r²SCAN+rVV10 gives NdPtSb (P63mc) (remark: 4f moments left out) a magnetic moment per atom of 0.0 μ_B/atom.
vdW-DF3-opt2 predicts that tantalum molybdenum selenide (Ta₃Mo₂Se₂) (I4/mmm, No. 139) has a magnetic moment per atom of 0.0 μ_B/atom.
r²SCAN gives Li3WO3N (P63mc) a magnetic moment per atom of 0.0 μ_B/atom.
r²SCAN predicts that La2Mg3Zn (P63/mmc) (remark: the magnetic order is undecided) has a magnetic moment per atom of 0.1 μ_B/atom.
r²SCAN gives calcium scandium sulfide (CaSc₂S₄) (C2/m, No. 12) a magnetic moment per atom of 0.0 μ_B/atom.
r²SCAN+rVV10 predicts that Sn₂SeBr₂ (C2/m, No. 12) has a magnetic moment per atom of 0.0 μ_B/atom.
r²SCAN+rVV10 predicts that yttrium bismuth niobium oxide (YBiNb₂O₈) (P2, No. 3) has a magnetic moment per atom of 0.0 μ_B/atom.
HSE06 gives rubidium lead fluoride (RbPb₂F₅) (Immm, No. 71) a magnetic moment per atom of 0.0 μ_B/atom.
r²SCAN gives nickel silicide (NiSi) (Pmmn, No. 59) a magnetic moment per atom of 0.0 μ_B/atom.
r²SCAN+rVV10 gives Pb₂Si₂PoO₈ (C2/m, No. 12) a magnetic moment per atom of 0.0 μ_B/atom.
As measured, Fe3Ge (Pm-3m) has a saturation moment per atom of 1.65 μB (cubic L1_2 (ε1), 0 K). PBE gives iron germanide (Fe₃Ge) (Pm3̄m, No. 221) a magnetic moment per atom of 1.6 μ_B/atom.
r²SCAN predicts that Li₂PbSn intermetallic (I4/mmm, No. 139) has a magnetic moment per atom of 0.0 μ_B/atom.
r²SCAN gives FeInO3 (R3m) a magnetic moment per atom of 0.0 μ_B/atom.
HSE06+D3 gives WO2I2 (Imm2) a magnetic moment per atom of 0.0 μ_B/atom.
r²SCAN predicts that AuSr₂H₂I (P4mm, No. 99) has a magnetic moment per atom of 0.0 μ_B/atom.
r²SCAN+rVV10 predicts that TlBi (Pm-3m) has a magnetic moment per atom of 0.0 μ_B/atom.
r²SCAN gives Ra₂Pt intermetallic (Fd3̄m, No. 227) a magnetic moment per atom of 0.0 μ_B/atom.
r²SCAN+rVV10 gives Hg2AsF3 (R-3m) a magnetic moment per atom of 0.0 μ_B/atom.
r²SCAN gives scandium zirconium telluride (Sc₂ZrTe₃) (P6₃/mmc, No. 194) a magnetic moment per atom of 0.0 μ_B/atom.
r²SCAN gives Tl₂OHCl (P2₁/m, No. 11) a magnetic moment per atom of 0.0 μ_B/atom.
r²SCAN+rVV10 predicts that thorium osmium carbide (ThOsC₂) (Amm2, No. 38) has a magnetic moment per atom of 0.0 μ_B/atom.
r²SCAN gives CaSc2O4 (Pnma) a magnetic moment per atom of 0.0 μ_B/atom.
r²SCAN+D4 predicts that LuCO₃(OH) (C2/m, No. 12) has a magnetic moment per atom of 0.0 μ_B/atom.
r²SCAN+rVV10 gives cesium molybdenum chloride (Cs₂MoCl₆) (I4/mmm, No. 139) a magnetic moment per atom of 0.0 μ_B/atom.
r²SCAN+rVV10 predicts that Ba₂H₂ICl (P4mm, No. 99) has a magnetic moment per atom of 0.0 μ_B/atom.
HSE06 predicts that Li4CaP2 (R-3m) has a magnetic moment per atom of 0.0 μ_B/atom.
vdW-DF3-opt2 predicts that Ir₃O₈ (P2/m, No. 10) has a magnetic moment per atom of 0.0 μ_B/atom.
r²SCAN predicts that calcium titanium nitride (CaTiN₂) (I4̄2d, No. 122) has a magnetic moment per atom of 0.0 μ_B/atom.
PBE predicts that vanadium aluminum boride (V₂AlB₂) (P6̄m2, No. 187) has a magnetic moment per atom of 0.0 μ_B/atom.
r²SCAN predicts that lutetium zinc aluminum hydride (LuZnAlH) (P4/nmm, No. 129) has a magnetic moment per atom of 0.0 μ_B/atom.
r²SCAN predicts that Li2ZnGa3 (R-3m) has a magnetic moment per atom of 0.0 μ_B/atom.
PBEsol predicts that sodium rhenium nitride (NaReN₃) (P1, No. 1) has a magnetic moment per atom of 0.0 μ_B/atom.